formula & symmetry & system & method & remark & result \\
\hline
ScSbSe$_{2}$Te & R3m & - & PBE+D3(BJ) & - & lattice constant a 3.982 Å; lattice constant c 28.64 Å \\
MgCd2Zn2Te5 & Imm2 & (010) surface, 6.7 Å film & PBE+D3 & doubtful: it includes the strain energy of another functional's geometry & surface energy 0.47 J/m² \\